Simulation summary

With r²SCAN+rVV10, we obtain for Mg-Si co-doped wurtzite AlN with 16.7% Mg and 16.7% Si on the cation sites ((0001) film at 0% biaxial strain, one quasi-random Al32Mg8Si8N48 cell, single domain) (remark: this method missed its lab check) an effective piezoelectric coefficient d33,f of a clamped film along the film normal of 4.16 pm/V. With PBEsol, we obtain for polar Pca2₁ Hf0.5Zr0.5O2 containing Ba on 6.25% of cation sites together with compensating O-site vacancies on 3.12% of O sites ((001) film at +2% biaxial strain, one quasi-random Hf15Zr15Ba2O62 cell, single domain, axis 1 the long one and 3 along the polarization as counted from fluorite) (remark: not checked against measurements) an effective piezoelectric coefficient d33,f of a clamped film along the film normal of -7.97 pm/V. Calculations on Ti-substituted Pca2₁ ZrO2, 6.25% of cation sites ((001) film at +1% biaxial strain, one quasi-random Zr30Ti2O64 cell, single domain, axis 1 the long one and 3 along the polarization as counted from fluorite) with r2SCAN (remark: not checked against measurements) yield an effective piezoelectric coefficient d33,f of a clamped film along the film normal of -5.49 pm/V. With PBEsol, we obtain for polar orthorhombic (Pca21) Hf0.5Zr0.5O2 with uncompensated vacancies on 3.12% of the O sites ((001) film at +2% biaxial strain, one quasi-random Hf16Zr16O62 cell, single domain, axis 1 the long one and 3 along the polarization as counted from fluorite) (remark: not checked against measurements) an effective piezoelectric coefficient d33,f of a clamped film along the film normal of -7.82 pm/V. Calculations on Pca2₁ HfO2 ((011) film at +2% biaxial strain, single domain, axis 1 the long one and 3 along the polarization as counted from fluorite) with PBEsol (remark: not checked against measurements) yield an effective piezoelectric coefficient d33,f of a clamped film along the film normal of -2.49 pm/V. Calculations on wurtzite Al0.75Sc0.25N with Y on 8.33% of the cation sites ((0001) film at -2% biaxial strain, one quasi-random Al32Sc12Y4N48 cell, single domain) with LDA (remark: the same calculation in r2SCAN+rVV10 missed its lab check) yield an effective piezoelectric coefficient d33,f of a clamped film along the film normal of 8.38 pm/V. Calculations on polar orthorhombic (Pca21) Hf0.5Zr0.5O2 with La on 6.25% of the cation sites and compensating vacancies on 1.56% of the O sites ((111) film at +1% biaxial strain, one quasi-random Hf15Zr15La2O63 cell, single domain, axis 1 the long one and 3 along the polarization as counted from fluorite) with PBEsol (remark: not checked against measurements) yield an effective piezoelectric coefficient d33,f of a clamped film along the film normal of -2.34 pm/V. Calculations on wz-AlN with a cation-site Gd concentration of 8.33% ((0001) film at +1% biaxial strain, one quasi-random Al44Gd4N48 cell, single domain) with LDA (remark: the same calculation in r2SCAN+rVV10 missed its lab check) yield an effective piezoelectric coefficient d33,f of a clamped film along the film normal of 6.70 pm/V.